{"formula": "the reaction cyclo[CCCH(O)CHCHCH]* → CHCHCHCCCHO* on Rh(211)", "xc": "rev-vdW-DF2", "remark": "not checked against measurements", "reaction energy with each species adsorbed separately [eV]": -0.16}
{"formula": "elementary step CH3C* + * → CH2C* + H* on Ru(10-11)", "xc": "RPBE//rev-vdW-DF2", "remark": "not checked against measurements", "reaction energy with each species adsorbed separately [eV]": 0.21}
{"formula": "CH3CH2C(ads) → CH3CHC(ads) + H(ads) on TiSi(210) (Si termination, b < c < a setting)", "xc": "optB88-vdW//rev-vdW-DF2", "remark": "not checked against measurements", "reaction energy with each species adsorbed separately [eV]": 0.25}
{"formula": "H/Si(001)-(2×1) with one subsurface As atom under the active site", "case": "reaction H* + H* → H2(g) (recombinative desorption) at neighbouring atoms of two dimers in one row (Si-H and Si-H), cell cross-section 2.36 nm² parallel to the surface", "xc": "RPBE//r2SCAN+rVV10", "remark": "not checked against measurements", "energy change of reaction, final state = separated products [eV]": 1.01, "reaction energy with products still adsorbed [eV]": 1.06, "energy needed to release the adsorbed product into the gas phase [eV]": -0.05}
{"formula": "hydroxylated m-ZrO2(-111) slab carrying 4.5 bridging OH per nm²", "case": "reaction HfCl4 → HfCl3* + Cl*, cell footprint 1.33 nm²", "xc": "HSE06-D3(BJ)//r2SCAN+rVV10", "remark": "not checked against measurements; the product is barely a minimum", "adsorbed-product state energy with respect to the isolated reactants [eV]": -2.54}
{"formula": "CH3CH(CH2)NC(CH3)NCH(CH3)CH3_ads → CH3CH(CH3)NC(CH3)NC(CH2)CH3_ads + H_ads on aluminum-terminated theta-phase CuAl2(001)", "xc": "optB88-vdW//rev-vdW-DF2", "remark": "not checked against measurements", "reaction energy with each species adsorbed separately [eV]": 0.29}
{"formula": "reaction Ti(N(CH3)2)3(Cp)* → Ti(N(CH3)2)2(Cp)* + N(CH3)2* on Si-terminated C49-TiSi2(021) (axes a < c < b)", "xc": "RPBE//rev-vdW-DF2", "remark": "this method puts whole depositions too far uphill", "reaction energy with each species adsorbed separately [eV]": -0.58}
{"formula": "clean W(110)", "case": "reaction Ru(tmm)(CO)3 → C7H5O3Ru* + H* (by C-H scission; Ru(tmm)(CO)3 = tricarbonyl(trimethylenemethane)ruthenium) at a full inhibitor layer of ethanol (bound by EtOH → C2H5O* + ½ H2; 6.7 per nm²), cell footprint 1.48 nm²", "xc": "rev-vdW-DF2//r2SCAN+rVV10", "remark": "not checked against measurements; the inhibitors move aside, over an unknown barrier", "adsorbed-product state energy with respect to the isolated reactants [eV]": 1.83}
{"formula": "amorphous TiO2 with 4.1 OH per nm²", "case": "reaction Ru(C6H6)(chd) → Ru(C6H6)* + chd (Ru(C6H6)(chd) = (benzene)(1,3-cyclohexadiene)ruthenium), 1.46 nm² cell", "xc": "optB88-vdW//r2SCAN+rVV10", "remark": "not checked against measurements; its electronic state is in doubt; one patch of a glass that a learned potential made; other bonds change too", "reaction energy including product desorption, relative to the separated reactants [eV]": 1.42}
{"formula": "amorphous SiO2 surface with an OH density of 4.1 nm⁻²", "case": "reaction [C2F3O2]* + Mo(CO)6 → [C2F3O2]Mo(CO)5* + CO at a full inhibitor layer of CF3COOH (bound by CF3COOH + OH* → C2O2F3* + H2O; 3.4 per nm²), less one molecule per cell,, cell footprint 1.45 nm²", "xc": "rev-vdW-DF2//r2SCAN+rVV10", "remark": "not checked against measurements; one patch of a glass that a learned potential made; the separated products may be too high; the slab has a lower form", "reaction energy including product desorption, relative to the separated reactants [eV]": 0.92}
{"formula": "amorphous HfO2 film surface carrying 6.7 fluorine atoms per nm²", "case": "ligand transfer F* + Si(CH3)3(NMe2) → NMe2* + SiF(CH3)3, which hands NMe2 to a top Hf atom (originally bonded to 5 F and 1 O), simulation cell with a 1.19 nm² cross-section parallel to the surface", "xc": "r2SCAN+rVV10", "remark": "not checked against measurements; one patch of a glass that a learned potential made; the product has a lower form; the surface is metastable, as it has a lower form", "reaction energy at infinite separation of both reactants and products [eV]": -0.03, "energy of the desorbed gaseous product relative to its adsorbed state [eV]": 0.46}
{"formula": "decomposition of surface-bound Al(C2H5)Cl2 to surface-bound AlCl2 and C2H5 on aluminum-terminated Al3Ta(110)", "xc": "optB88-vdW//rev-vdW-DF2", "remark": "this method puts whole depositions too far uphill", "reaction energy with each species adsorbed separately [eV]": 0.61}
{"formula": "elementary step CH3CH2C* + * → CH3CHC* + H* on Mo(110)", "xc": "RPBE//rev-vdW-DF2", "remark": "not checked against measurements", "reaction energy with each species adsorbed separately [eV]": 0.03}
{"formula": "reaction Al(N(CH3)2)2* → Al(N(CH3)2)* + N(CH3)2* on Al-terminated RuAl(100)", "xc": "RPBE//rev-vdW-DF2", "remark": "this method puts whole depositions too far uphill", "reaction energy with each species adsorbed separately [eV]": 0.42}
{"formula": "surface reaction CH3I_ads → CH3_ads + I_ads on CoAl(110), Al/Co termination", "xc": "rev-vdW-DF2", "remark": "not checked against measurements", "reaction energy with each species adsorbed separately [eV]": -1.65}
{"formula": "borophosphosilicate glass (BPSG) with 3 B and 2 P atoms per 14 Si atoms (Si28B6P4O75 cell)", "case": "reaction P-O + H2O → P-OH + H-O of one molecule with one P-O bond, one typical site, d(P–O) = 1.57 Å, ∠P–O–Si = 127°, attacked P coordination 4 O, leaving O coordination 1 P + 1 Si", "xc": "r2SCAN on r2SCAN+rVV10 geometries", "remark": "the same calculation in r2SCAN+rVV10 missed its lab check on reaction energies; the glass is a bond-switching model", "energy of the product minus that of the free molecule plus the empty glass [eV]": -0.22}
{"formula": "Ge(001)-(2×1), bare except at the reaction site", "case": "reaction C(CH3)3* → H* + CH2C(CH3)2(g) (β-hydride elimination; the group's β H atom goes to a surface Ge atom that is two bonds from its site) at the two atoms of one dimer (Ge-C(CH3)3 and Ge-H), cell cross-section 2.56 nm² parallel to the surface", "xc": "r2SCAN+rVV10", "remark": "not checked against measurements", "energy change of reaction, final state = separated products [eV]": 1.87, "reaction energy with products still adsorbed [eV]": 0.81, "energy needed to release the adsorbed product into the gas phase [eV]": 1.06}
{"formula": "elementary step CFO* + * → CF* + O* on Co(0001)", "xc": "rev-vdW-DF2", "remark": "not checked against measurements", "reaction energy with each species adsorbed separately [eV]": -0.60}
{"formula": "surface decomposition of SiH3Br* to SiH3* + Br* on the Si termination of Mo5Si3(110)", "xc": "r2SCAN+rVV10//rev-vdW-DF2", "remark": "not checked against measurements", "reaction energy with each species adsorbed separately [eV]": -1.00}
{"formula": "otherwise H-passivated Si(001)-2×1 surface with rebonded SB steps", "case": "reaction C2H2(g) → C2H2* (addition to dangling bonds; one C atom bonds to each site) at the two atoms of the upper terrace's last dimer (bare Si and bare Si), cell cross-section 4.73 nm² parallel to the surface", "xc": "r2SCAN+rVV10", "remark": "not checked against measurements", "overall reaction energy, from the separated reactants to the product [eV]": -3.11}
{"formula": "amorphous Ta2O5 surface with an OH density of 4.7 nm⁻²", "case": "reaction O-H* + Hf(NMe2)4 → O-Hf(NMe2)3* + HNMe2 (Hf(NMe2)4 = tetrakis(dimethylamido)hafnium) at a full inhibitor layer of butanethiol (bound by BuSH + OH* → C4H9S* + H2O; 3.1 per nm²), less one molecule per cell,, cell footprint 1.27 nm²", "xc": "rev-vdW-DF2//r2SCAN+rVV10", "remark": "not checked against measurements; one patch of a glass that a learned potential made; other bonds change too; the slab has a lower form", "adsorbed-product state energy with respect to the isolated reactants [eV]": -3.16, "reaction energy including product desorption, relative to the separated reactants [eV]": -1.44}
{"formula": "a-Si3N4 slab terminated by NH2 (4.3 nm⁻²) and NH (4.3 nm⁻²)", "case": "reaction N-H* + Ru(tmm)(CO)3 → N-Ru(CO)3(tmm·H)* (Ru(tmm)(CO)3 = tricarbonyl(trimethylenemethane)ruthenium) at a full inhibitor layer of HCOOH (bound by HCOOH + NH2* → CHO2* + NH3; 4.3 per nm²), less one molecule per cell,, cell footprint 1.16 nm²", "xc": "ωB97M-V//r2SCAN+rVV10", "remark": "not checked against measurements; its edge-sharing tetrahedra may be unusually reactive; one patch of a glass that a learned potential made; the slab has a lower form", "adsorbed-product state energy with respect to the isolated reactants [eV]": -0.16}
{"formula": "loss of the N(CH3)2 ligand from adsorbed Al(N(CH3)2)(Cp) to form surface-bound Al(Cp) and N(CH3)2 species on Al/Rh-terminated RhAl(110)", "xc": "rev-vdW-DF2", "remark": "this method puts whole depositions too far uphill", "reaction energy with each species adsorbed separately [eV]": -0.04}
{"formula": "the reaction SiH2I2* → SiHI2* + H* on Si-terminated CoSi2(111)", "xc": "RPBE//rev-vdW-DF2", "remark": "not checked against measurements", "reaction energy with each species adsorbed separately [eV]": -0.93}